Simulation summary

An ordered monolayer of the phosphonic acid C12H27O3P (R-PO(OH)2 → RPO3H* + ½ H2, R = dodecyl) on bare Ir(111) (3.93 molecules per nm², 1 per cell) was studied in r²SCAN+rVV10 on rev-vdW-DF2 geometries (remark: this kind of calculation missed its lab check; such changes were mostly too negative), where its ΔWF upon coating equals -2.05 eV.
Within PBEsol on HSE06 geometries, the (C_N + Oᵢ) complex in β-Si₃N₄ (charge state +2, total spin 1/2, N site with CN = 3 (avg. N–Si 1.73 Å), point group ≈ C1) is found to have a N↑ − N↓ summed over all C atoms of 0.62 electrons, a N↑ − N↓ summed over all N atoms of 0.22 electrons, a N↑ − N↓ summed over all O atoms of 0.05 electrons and a N↑ − N↓ summed over all Si atoms of 0.10 electrons.
Within optB88-vdW//rev-vdW-DF2, the formation of 2 OH* from H₂O* and O* on the Al/Ni-terminated (110) facet of NiAl (remark: not checked against measurements) is found to have a reaction energy with each species adsorbed separately of -0.11 eV.
Atomic chlorine adsorbed on the (110) surface of Mo in No. 229 (surface: vicinal (5 4 -1), unreconstructed, step direction: [1-11], terrace width: 11.5 Å, coverage: 1 Cl per 8.1 Å of step, site: terrace center, Mo neighbors: 3 (terrace)) was studied in DFT-PBEsol, where its height h above the ideal (unrelaxed) terrace equals 1.82 Å and its d_min(Cl-Mo) equals 2.47 Å.